DFT results

wurtzite AlN, Ti–Zr complex (Ti(Al)–Zr(Al)), charge 0, spin 1, about Cs symmetry, nucleus: N with 2 Al at 1.83 Å, 1 Zr at 2.03 Å and 1 Ti at 2.10 Å, 2.1 Å from the atom with the most spin by PBEsol on HSE06 geometries (remark: the ground state is unsure) => isotropic ¹⁴N hyperfine coupling a -2.91 MHz, axial ¹⁴N hyperfine coupling b (A∥ = a + 2b) -0.97 MHz, quadrupole coupling eQVzz/h of ¹⁴N -1.02 MHz, net spin on the atom (in its Voronoi cell) 0.098 electrons
sinoite (Si₂N₂O), Co dopant on a Si site (Co(Si)), charge +1, spin 3, about C1 symmetry, nucleus: N with 2 Si at 1.75 to 1.76 Å and 1 Co at 1.91 Å, 1.91 Å from the atom with the most spin by DD-PBE0 on HSE06 geometries => isotropic ¹⁴N hyperfine coupling a 11.2 MHz, axial ¹⁴N hyperfine coupling b (A∥ = a + 2b) 5.17 MHz, quadrupole coupling eQVzz/h of ¹⁴N 3.87 MHz, net spin on the atom (in its Voronoi cell) 0.845 electrons
beta-Si₃N₄, C–Ti complex (C(Si)–Ti(Si)), charge +1, spin 1/2, about C1 symmetry, nucleus: N with 3 Si at 1.74 to 1.75 Å, 2.81 Å from the atom with the most spin by r2SCAN on HSE06 geometries (remark: in a test radical the isotropic part was over 25% off the all-electron value) => isotropic ¹⁴N hyperfine coupling a 7.11 MHz, axial ¹⁴N hyperfine coupling b (A∥ = a + 2b) 3.89 MHz
BN (space group F4̄3m), S–vacancy complex (S(N)–V(B)), charge +1, spin 1/2, about Cs symmetry, nucleus: N with 3 B at 1.53 to 1.56 Å, 2.86 Å from the atom with the most spin by PBEsol on HSE06 geometries (remark: may be spin-contaminated) => isotropic ¹⁴N hyperfine coupling a -24.6 MHz, axial ¹⁴N hyperfine coupling b (A∥ = a + 2b) -16.5 MHz, quadrupole coupling eQVzz/h of ¹⁴N 1.93 MHz, net spin on the atom (in its Voronoi cell) -0.289 electrons
wurtzite GaN (space group P6₃mc), Au dopant on a Ga site (Au(Ga)), charge -1, spin 1/2, about C3v symmetry, nucleus: N with 3 Ga at 1.92 Å and 1 Au at 2.15 Å, 2.15 Å from the atom with the most spin by r2SCAN on HSE06 geometries (remark: in a test radical the isotropic part was over 25% off the all-electron value) => isotropic ¹⁴N hyperfine coupling a 40.6 MHz, axial ¹⁴N hyperfine coupling b (A∥ = a + 2b) 15.6 MHz